1. Mn at the coincidence interface of Rh(111) with N-terminated wurtzite AlN(000-1), substituting on the most open Rh site, one solute atom per 0.75 nm², matched at 4:3 surface cells, rotated by 30°, AlN strained by -0.1% and -0.1%: r²SCAN (remark: not checked against measurements; an idealized interface, with no sites tried inside the AlN) dopant or impurity segregation energy, bulk Rh substitutional site as zero (negative if trapped) -0.59 eV
2. cubic Ir (Fm3̄m, no. 225), [11̄0] step on the (110) surface, not reconstructed, height of one monolayer: r²SCAN+rVV10 on rescaled PBEsol geometries (remark: not checked against measurements; not converged with the slab's thickness or the k-mesh; the unreconstructed terrace may be unstable against steps; run without spin, though a magnetic state lies lower; not resolved from the numerical error) A in the step energy per length β(w) = β0 + A/w² (w = terrace width) 348 meV Å
3. (2×2)-O/Ru(0001) (0.25 ML, hcp hollow), C atom (bonded to 2 H, C and Si) of intact adsorbed (3-aminopropyl)triethoxysilane, coverage = 0.57/nm2: r²SCAN+rVV10 length of the shortest carbon–hydrogen bond 1.09 Å, maximum C–H bond length 1.10 Å, bond length d(C-C) 1.54 Å, C–Si bond length 1.87 Å, perpendicular height above the outermost heavy atom of the adsorbate-free substrate 2.7 Å
4. N at a subsurface interstitial site of Rh(100), adsorbate density 10.4 N nm⁻² (6/cell), lowest-energy subsurface position of the weakest-bound atom for depths down to 2.15 Å, remaining adsorbates on the surface: BEEF-vdW on rescaled rev-vdW-DF2 geometries (remark: the same calculation in rev-vdW-DF2 missed its lab check on pure metals; a whole plane shifted sideways, so it may depend on the slab's size; metastable, as a structure with one of the layer's atoms under the surface lies lower; reference state: metastable, as a structure with two adatoms bonded lies lower) relative energy vs. surface N 0.27 eV
5. W at the Σ17 (410)[001] symmetric tilt grain boundary in fcc Cu, substituting for Cu 1.9 Å from the boundary plane, one solute atom per 0.79 nm²: r²SCAN (remark: this method missed its lab check) dopant or impurity segregation energy, bulk Cu substitutional site as zero (negative if trapped) -0.21 eV
6. ordered Hf₀.₅Zr₀.₅O₂ (Pc, no. 7), F–Al complex (FO–AlZr), polar orthorhombic phase, Hf and Zr in alternate (001) planes, charge -1, spin 1/2, on the O site with 1 Hf and 2 Zr at a mean 2.11 Å, about C1 symmetry, nucleus: Hf with 7 O at 2.06 to 2.28 Å, 3.57 Å from the atom with the most spin: DD-PBE0 on HSE06 geometries Voronoi spin population of the atom 0.004 electrons
7. the reaction SiClF2* → SiClF* + F* on Mo/Si-terminated tetragonal MoSi2(110): optB88-vdW//rev-vdW-DF2 (remark: not checked against measurements) reaction energy with each species adsorbed separately 0.67 eV
8. ZrO₂ in the tetragonal P42/nmc structure with Lu replacing 6.25% of the cations, charge-balanced by vacancies on 1.56% of the O sites, εxx = εyy = -2% referred to the polar phase's (111) plane, this phase's own lowest-energy orientation, one SQS realization, Zr₃₀Lu₂O₆₃: r²SCAN+rVV10 (remark: this method missed its lab check) energy relative to the polar orthorhombic Pca2_1 film -14.1 meV per formula unit
9. single Mg atom adsorbed on monolayer 1T-HfS₂: HSE06+D3(BJ)//r²SCAN+rVV10 (remark: the same calculation in r2SCAN+rVV10 missed its lab check on metal adatoms; the program warned about an electronic state; may depend on the cell and k-mesh) adatom adsorption energy, E_ads = E(slab+atom) − E(slab) − E(atom) -1.284 eV
10. aqueous SiF₃-OSiH₃ + H₃PO₄ reaction (Si–O cleavage, SiO₂ cluster model), explicit solvation by 2 further H2O, 1 mol dm⁻³ etchant, by an associative mechanism: ωB97M-V/SMD//B3LYP-D4 (remark: this method missed its lab check) ΔG‡(25 °C, largest rise from reactants or any earlier minimum) 49.0 kJ mol⁻¹, log10 of the Eyring rate constant per bond (s⁻¹) at 25 °C and 1 M etchant 4.2, dilute-limit log k at 25 °C (k = second-order Eyring rate constant per bond in M⁻¹ s⁻¹) 4.2
11. ZrCp adsorbed on Al-terminated D023-ZrAl3(110): rev-vdW-DF2 shortest Zr-Al distance (adsorbate Zr, surface Al) 2.77 Å, maximum Zr-C bond length within the adsorbate 2.52 Å, maximum C–C bond distance in the adsorbate 1.43 Å
12. cubic C (Fd3̄m, no. 227), Cu in an interstitial position (Cuᵢ), q = -2, 1 unpaired spin, without phonon-carrier scattering: r²SCAN + T-matrix and Boltzmann transport (remark: this method missed its lab check on dopants that give free carriers; leaves out scattering by the defect's spin or reorientation) κL at room temperature with 1 × 10¹⁷ defects/cm³ 2300 W m⁻¹ K⁻¹, phononic thermal conductivity at room temperature with 1 × 10¹⁸ defects per cubic centimeter 2070 W m⁻¹ K⁻¹, kL (300 K, defect conc. 1e19 cm⁻³) 1190 W m⁻¹ K⁻¹, lattice thermal conductivity κL (300 K, 1e20 defects/cm³) 335 W m⁻¹ K⁻¹
13. In-Zn-O in the amorphous phase (In:Zn at. ratio 1:5), O atom (bonded to 1 In and 3 Zn; 3.30 Å from the defect) at interstitial H (charge -1; as H on metal; nearest metals In at 1.8 Å, Zn at 2.7 Å, In at 2.8 Å, Zn at 2.9 Å and Zn at 2.9 Å): HSE06 on r²SCAN geometries (remark: such values missed their lab check; a learned potential made the glass; usually not the lowest form at this charge; includes a lasting rearrangement of the glass) NQCC C_Q for ¹⁷O -1.78 MHz
14. beta-Si₃N₄, Hf–Hf complex (HfSi–HfSi), charge -2, atom: N with 1 Si at 1.63 Å and 2 Hf at 1.99 to 2.00 Å, 2.0 Å from the defect: r²SCAN ground-state Bader charge of N -1.92 e, change in N Bader charge relative to the perfect crystal 0.39 e
15. fluorinated (111) face of bixbyite-structured In₂O₃ carrying 3.4 bridging fluorine atoms per square nanometer, C atom (in CHO2; bonded to H and 2 O) of reacted HCOOH (split into CHO2 (on In) and H (on O)), coverage = 0.56/nm2: r²SCAN on r²SCAN+rVV10 geometries (remark: other products may be lower) ground-state Bader charge of C 1.66 e
16. TiN(100), initially bare, with N swapped for 3 F at 1.4 nm⁻², recoil ejection of F from the surface, F atom 2.01 Å below the topmost atom, with 5 F-Ti bonds to the surface, recoil along the outward surface normal, 0.71 nm² cell, 0 K: r²SCAN mean length of its F–Ti bonds with the surface prior to the kick 2.29 Å, net Bader charge of the kicked fluorine atom prior to recoil -0.86 e, pre-recoil average Bader net charge of the titanium atoms bonded to it 1.83 e
17. In-Ga-Zn oxide (amorphous, 5:1:6 metal atomic ratio), O atom (bonded to 1 Ga and 2 Zn; 3.72 Å from the defect) at an O vacancy (charge 0; the missing O was bonded to 1 In and 3 Zn; nearest metals In at 1.8 Å, Zn at 1.9 Å, Zn at 2.1 Å, Zn at 2.7 Å and Zn at 3.7 Å): HSE06 on r²SCAN geometries (remark: such values missed their lab check; a learned potential made the glass) NQCC C_Q for ¹⁷O 4.01 MHz
18. regular As-As bond + N, near the Al₂O₃/In₀.₅Ga₀.₅As(001) interface, As-terminated, depth 1.2 Å in the In₀.₅Ga₀.₅As, upper As-terminated (001) face against Al₂O₃, interface 1: HSE06 (remark: one site in one model; not checked against measurements) E_pass (vs. N₂ molecules, EF at In₀.₅Ga₀.₅As midgap, exothermic if negative) 1.41 eV, reaction energy for defect + NH₃ → passivated defect + 3/2 H₂ (negative if exothermic), Fermi level at midgap of In₀.₅Ga₀.₅As 2.52 eV
19. α-Al₂O₃ (R3̄c, no. 167), H–Zr complex (Hᵢ–Zr_Al), charge -2, spin 1, about C3 symmetry, nucleus: H with 1 Al at 1.61 Å and 1 Zr at 1.78 Å, part of the defect, 1.78 Å from the atom with the most spin: PBEsol on HSE06 geometries (remark: not a gapped ground state in this method) ¹H isotropic hyperfine coupling constant -14.5 MHz, ¹H anisotropic hyperfine constant b (A∥ = a + 2b) 4.65 MHz, Voronoi spin population of the atom 0.116 electrons
20. Al1 N1, C–Be complex (CN–BeAl), charge +1, spin 1/2, about Cs symmetry, nucleus: Al with 3 N at 1.86 to 1.88 Å and 1 C at 1.94 Å, 1.94 Å from the atom with the most spin: r²SCAN on HSE06 geometries (remark: this charge is never the stable one) ²⁷Al nuclear quadrupole coupling constant (NQCC) 3.61 MHz, Voronoi spin population of the atom 0.006 electrons
21. SiH₂I₂* → SiHI₂* + H* step on Si-terminated NbSi₂(101̄2) at a CH₃ precoverage of 7.8 nm⁻², in-plane cell area 1.53 nm²: rev-vdW-DF2 (remark: this method missed its lab check on clean surfaces' barriers; the surface itself rearranges; the layer rearranges into a higher form than its reference, and a lower one may exist; an adsorbate has partly split; may include a further rebuilding of the surface) activation barrier for the back reaction starting from separately adsorbed products 1.60 eV
22. surface reaction Hf(NH₂)Br₄(ads) → Hf(HBr)(NH)Br₃(ads) on HfN(100) with Hf/N termination: r²SCAN+rVV10//rev-vdW-DF2 (remark: the same calculation in rev-vdW-DF2 missed its lab check) ETS − EIS, with the adsorbed reactant as initial state 1.90 eV
23. In-Ga-O in the amorphous phase (In:Ga at. ratio 1:5), O atom (bonded to 3 Ga; 2.35 Å from the defect) at an O vacancy holding one H (charge -1; as H on metal; the missing O was bonded to 1 In and 2 Ga; nearest metals Ga at 1.7 Å, In at 1.8 Å, Ga at 2.2 Å, Ga at 3.2 Å and Ga at 3.3 Å): r²SCAN (remark: not checked against measurements; a learned potential made the glass; metals trap two of the electrons, and in HSE06 such forms are almost never as stable as charge +1; without the cell's charged background, about 0.2 eV higher per unit of positive charge; with the core hole its sign may differ) O 1s XPS binding energy shift (initial-state approximation) referenced to the mean of all O sites in the defect-free film -0.09 eV, defect-induced initial-state shift in the O 1s binding energy of the same atom -0.54 eV
24. rs-GaN with 8.33 cation% Mg and 8.33 cation% Ge, zero pressure, one Ga₄₀Mg₄Ge₄N₄₈ SQS: HSE06 on r²SCAN+rVV10 geometries (remark: the same calculation in r2SCAN+rVV10 missed its lab check) total energy relative to the wurtzite structure 820.4 meV per formula unit